Simulation summary

Be3ZnSeTe3 in Pm, -1% biaxial strain in the (100) plane by r2SCAN -> strain energy 2.000 meV atom⁻¹, mean biaxial stress (tension positive) -1.438 GPa
triclinic WMo3O12 in P1, +1.5% biaxial strain in the (001) plane by r²SCAN+SOC -> strain energy 1.293 meV atom⁻¹, mean biaxial stress (tension positive) 0.918 GPa
CdZn4S2Te3 in R3m, -0.8% biaxial strain in the (10-10) plane by PBEsol -> strain energy 0.997 meV atom⁻¹, mean biaxial stress (tension positive) -0.789 GPa
chalcopyrite-type zinc germanium phosphide, +1.12% shear strain between [100] and [001] by LDA -> strain energy 0.523 meV atom⁻¹, σ_shear 0.773 GPa
monoclinic NbLa2LiO6 in P2_1/c, +4.5% shear strain between [001] and [010] by BEEF-vdW -> strain energy 5.216 meV atom⁻¹, σ_shear 2.788 GPa
cubic potassium fluoride in Fm-3m, -0.8% biaxial strain in the (111) plane by PBEsol+D3(BJ) -> strain energy 0.428 meV atom⁻¹, mean biaxial stress (tension positive) -0.394 GPa
tetragonal FeCeGe3 in I4mm, +1% uniaxial strain along [001] by r2SCAN -> strain energy 0.767 meV atom⁻¹, tension-positive uniaxial stress 1.476 GPa
orthorhombic SnSi5 in Imm2, -4.5% uniaxial strain along [001], other dimensions held by PBEsol -> strain energy 19.47 meV atom⁻¹, tension-positive uniaxial stress -6.192 GPa
monoclinic Zn2SrF6 in C2/m, +2.4% biaxial strain in the (001) plane by vdW-DF-cx -> strain energy 4.501 meV atom⁻¹, mean biaxial stress (tension positive) 2.043 GPa
gamma-InSe in R3m, -0.8% uniaxial strain along [11-20] by SevenNet-l3i5+D3(BJ) (machine-learned potential) -> strain energy 0.272 meV atom⁻¹, tension-positive uniaxial stress -0.367 GPa
fluorite-type nickel disilicide, +2.4% biaxial strain in the (111) plane by MACE-MPA-0 (machine-learned potential) -> strain energy 10.54 meV atom⁻¹, mean biaxial stress (tension positive) 5.093 GPa
Rb4KH5 in R-3m, -3% biaxial strain in the (0001) plane, other dimensions held by r2SCAN -> strain energy 4.609 meV atom⁻¹, mean biaxial stress (tension positive) -1.000 GPa
monoclinic NbTaAs4 in Cm, +3% uniaxial strain along [001], other dimensions held by WC -> strain energy 12.78 meV atom⁻¹, tension-positive uniaxial stress 7.611 GPa
Cd4Hg2S4TeSe in P1, +1.5% biaxial strain in the (001) plane by Stillinger-Weber (force field) -> strain energy 4.178 meV atom⁻¹, mean biaxial stress (tension positive) 1.656 GPa
SrSnV2O8 in P-3m1, -3% biaxial strain in the (11-20) plane by MACE-MPA-0 (machine-learned potential) -> strain energy 10.77 meV atom⁻¹, mean biaxial stress (tension positive) -3.418 GPa
rhombohedral AlGa3InN5 in R3m, +1.6% biaxial strain in the (0001) plane by PBEsol -> strain energy 7.127 meV atom⁻¹, mean biaxial stress (tension positive) 5.809 GPa
trigonal Zn7MgO8 in P3m1, +3% biaxial strain in the (0001) plane by PBEsol -> strain energy 13.17 meV atom⁻¹, mean biaxial stress (tension positive) 5.769 GPa
rhombohedral Bi3SbSe2Te4 in R3m, +0.75% uniaxial strain along [1-100] by GFN1-xTB (tight binding) -> strain energy 0.221 meV atom⁻¹, tension-positive uniaxial stress 0.331 GPa
ZrGe in Cmcm, +1.5% biaxial strain in the (001) plane by PET-OMAD-S (machine-learned potential) -> strain energy 5.364 meV atom⁻¹, mean biaxial stress (tension positive) 3.010 GPa
Na2YBiTe3Se in Pm, +2% biaxial strain in the (010) plane by PBEsol -> strain energy 4.500 meV atom⁻¹, mean biaxial stress (tension positive) 1.160 GPa
rhombohedral Te2Se in R3m, +2.4% biaxial strain in the (0001) plane, other dimensions held by r²SCAN+rVV10 -> strain energy 9.245 meV atom⁻¹, mean biaxial stress (tension positive) 1.954 GPa
wurtzite zinc oxide in P6_3mc, -0.75% biaxial strain in the (10-10) plane by r²SCAN+D4 -> strain energy 0.762 meV atom⁻¹, mean biaxial stress (tension positive) -1.383 GPa
alpha-vanadium pentoxide in Pmmn, -3% biaxial strain in the (100) plane by r²SCAN+rVV10 -> strain energy 10.67 meV atom⁻¹, mean biaxial stress (tension positive) -4.932 GPa
ScGaAl2N4 in Cmmm, -0.75% uniaxial strain along [100] by PBEsol -> strain energy 0.645 meV atom⁻¹, tension-positive uniaxial stress -2.974 GPa